The (110) surface of Fe2CoPd (P4/mmm) (7.8 Å film) was studied in PBE, where its average DOS within approximately ±0.2 eV of the Fermi level equals 0.862 states/eV per atom, its spin polarization near E_F equals -60.67 % and its max. atomic spin moment m_s equals 2.985 μB.
Ga2InAsSb2 (I-4m2) was studied in PBE+D3(BJ), where its average DOS within approximately ±0.2 eV of the Fermi level equals 0.384 states/eV per atom.
A (100) slab of Hf₃Ge₂ (hafnium germanide) (#127) (10.6 Å thin film) was studied in r2SCAN, where its average DOS within approximately ±0.2 eV of the Fermi level equals 0.751 states/eV per atom.
A (001) slab of GaTa₄Se₈ (gallium tantalum selenide) (#216) (5.2 Å thin film) was studied in PBEsol, where its average DOS within approximately ±0.2 eV of the Fermi level equals 0.659 states/eV per atom.